| Compound | System | Method | Remark | Result |
|---|---|---|---|---|
| Mg on Ga's site with added H near the interface of amorphous Al2O3 on β-Ga2O3(-201) | distance into β-Ga<sub>2</sub>O<sub>3</sub> from interface 1: 2.2 Å | r2SCAN | one site in one model; shallow levels aren't counted; its depth differs with its charge | stable charge across the gap of β-Ga2O3 0.00 e |
| a-GaZnO (Ga:Zn = 1:2) | Zn atom (bonded to 3 O; 3.28 Å from the defect) at an O vacancy (charge +2; the missing O was bonded to 1 Ga and 3 Zn; nearest metals Zn at 2.3 Å, Zn at 2.8 Å, Zn at 3.3 Å, Zn at 3.3 Å and Zn at 3.6 Å) | HSE06 on r2SCAN geometries | such values missed their lab check; a learned potential made the glass; includes a lasting rearrangement of the glass | QCC C_Q for Zn-67 56.1 MHz |
| diamond-cubic germanium | Pd on a lattice site (Pd<sub>Ge</sub>), total magnetic moment 1 μB for q = +1 and 0 μB for q = 0 | r2SCAN | the spin is unsure; one charge would lose its carrier to a band | mass-weighted lattice relaxation ΔQ between the +1 and 0 charge states 2.94 amu^½ Å; ΔR<sub>max</sub> between charge states +1 and 0 0.11 Å |
| the reaction H2* → 2 H* on Si-terminated IrSi(011) (axes b < a < c) precovered with 15.3 Si per nm² | 1.57 nm² cell | harmonic transition-state theory on r2SCAN+rVV10//rev-vdW-DF2 | the same calculation in rev-vdW-DF2 missed its lab check on clean surfaces' barriers; the layer is metastable | log10 of the reactive sticking probability at 300 °C -6.3 |